First-principles data

Task: estimate the r²SCAN result for cubic Y₃MgO (211) (Pm-3m).
Answer: surface energy 1.20 J m-2

Q: What does r²SCAN give for tetragonal TaSiAs (001) (P4/nmm)?
A: The E_ads(H) from r2SCAN is -0.09 eV, the r²SCAN adsorption energy of OH is 0.334 eV and the r2SCAN adsorption energy of H relative to that of OH is -0.43 eV.

Task: estimate the r²SCAN result for orthorhombic MnNi₂ (Immm).
Answer: average volume per atom 11.4 Å³ per atom

Task: estimate the r²SCAN result for orthorhombic ZrGeSi (021) (Cmcm).
Answer: electron work function 4.76 eV

Task: estimate the r²SCAN result for orthorhombic Zr₂Ru₅Si₃ (Cmc2₁).
Answer: magnetic moment per atom 0.00 μB per atom

Task: estimate the the study of doping limits (r²SCAN, against HSE06's band edges) result for orthorhombic Ra₄Ti₃O₁₀ (Fmm2).
Answer: n-type dopability limit below the conduction-band minimum (CBM) -0.18 eV and p-type Fermi-level pinning energy above the valence-band maximum 1.20 eV

Task: estimate the r²SCAN result for a dilute Mg solute in Zr6Ga2C (P21/c).
Answer: enthalpy of dissolution per Mg atom 0.85 eV, enthalpy of dissolution per Mg atom at saturation 0.89 eV and V(cell with one Mg solute) − V(pristine cell) -2.9 Å³

Q: What does r²SCAN give for rhombohedral KNbO3 (R3m)?
A: The calculated direct gap Eg^dir is 3.65 eV.

Task: estimate the r²SCAN result for hexagonal barium hexagallate (P6₃mc).
Answer: shear modulus 87 GPa and E-modulus 226 GPa

Q: What does r²SCAN+rVV10 give for monoclinic Cd₄GeSe₆ (Cc)?
A: The mass density is 5.69 g/cm3, the E_compound − E_competing phases is 1 meV/atom and the atomisation energy per atom is 2.94 eV per atom.
When it is measured, the density is 5.75 g/cm³ (monoclinic, calculated from X-ray cell).

Q: What does r²SCAN give for Sc3AlN (Pm-3m)?
A: The elongation of the Wulff shape is 1, the flatness of the crystal's equilibrium form is 1, the largest {hkl} Wulff area fraction is 65 %, the average surface energy of the equilibrium crystal shape is 1.666 J m-2, the energy of formation of a 5 nm nanocrystal is -0.965 eV per atom and the Wadell sphericity of the Wulff polyhedron is 0.92.

Task: estimate the r²SCAN result for C36 TaCo₂ (remark: the magnetic order is undecided).
Answer: magnetic moment per atom 1.07 μB per atom

Q: What does r²SCAN+U give for GeVO2 (C2/m)?
A: The magnetic moment per atom is 0.00 μB per atom.

Q: What does HSE give for SrO3 (Aea2)?
A: The minimum vertical separation between the two lowest conduction bands near the CBM (HSE06, up to 5 eV) is 0.34 eV.

Task: estimate the r²SCAN result for pyrochlore lutetium stannate.
Answer: donor level depth EC − ED (hydrogenic model) 13.2 meV, orbit radius of a donor electron in the hydrogenic model 25.0 Å and effective static dielectric constant seen by a point charge 21.7

Q: What does r²SCAN+U give for Y7Cu16MnO32 (C2)?
A: The mass density is 6.10 g/cm3 and the E_compound − E_competing phases is 35 meV/atom.

Q: What does r²SCAN give for orthorhombic Y₂HfO₅ (Cmcm)?
A: The bulk elastic modulus is 153 GPa.

Q: What does HSE give for trigonal SbSiTe₃ (P-31m)?
A: The enthalpy of formation is -0.15 eV per atom.

Q: What does the study of adsorption in HSE06 (starting from r²SCAN+rVV10's structures) give for the (101) surface of TlSn2Br5 (I4/mcm)?
A: The adsorption energy E_ads of CO calculated with the HSE06 hybrid functional is -0.05 eV.

Q: What does r²SCAN give for the (001) surface of D023 ZrAl3 (I4/mmm)?
A: The surface energy is 1.70 J m-2.

Task: estimate the the study of a defect in DD-RSH-CAM (on r²SCAN+rVV10's structures) result for a native fluorine interstitial (Fᵢ) in monoclinic Sb₂F₇ (P2₁/m).
Answer: EC − ED (DD-RSH-CAM) 3.42 eV and EA − E_VBM of the defect (DD-RSH-CAM) 4.27 eV

Task: estimate the r²SCAN+U result for MgTi2O4 (I41/a).
Answer: enthalpy of formation -3.13 eV per atom

Q: What does r²SCAN+rVV10 give for orthorhombic C₂N₂SeS₂ (Pnma)?
A: The enthalpy of formation is 0.42 eV per atom.

Task: estimate the HSE result for monoclinic YAlSe₃ (P2₁/c).
Answer: calculated band gap 2.70 eV

Q: What does r²SCAN give for monoclinic strontium tungstate (P2₁/c)?
A: The average volume per atom is 14.9 Å³ per atom.

Q: What does r²SCAN give for monoclinic Zr₂TiSiO₈ (P2)?
A: The mass density is 5.02 g/cm3, the E_compound − E_competing phases is 193 meV/atom and the atomisation energy per atom is 6.91 eV per atom.

Q: What does r²SCAN give for Ca3Ga2Si2 (Immm)?
A: The mass density is 3.18 g/cm3, the E_compound − E_competing phases is -2 meV/atom, the atomisation energy per atom is 3.64 eV per atom and the density of states at the Fermi level is 0.24 per eV per atom.

Task: estimate the r²SCAN result for the (001) surface of Y6In3O (Cmc21) (remark: on the In side of (001), next to Y, at a higher saddle than the lowest, with the bond at 1.44 Å).
Answer: r2SCAN saddle-point energy for N₂ dissociation -2.238 eV

Q: What does r²SCAN give for the (103) surface of RaMn2As2 (I4/mmm) (no spin)?
A: The surface energy is 0.63 J m-2.

Task: estimate the r²SCAN+rVV10 result for monoclinic NaCaMgAlSi₄O₁₂ (C2).
Answer: magnetic moment per atom 0.00 μB per atom

Q: What does r²SCAN give for tetragonal LuAg₄ (310) (I4/m)?
A: The surface energy is 1.27 J m-2.

Q: What does DD-r²SCANH with spin-orbit coupling give for orthorhombic rubidium tetracyanoplatinate(II) (Imma)?
A: The calculated band gap is 4.82 eV.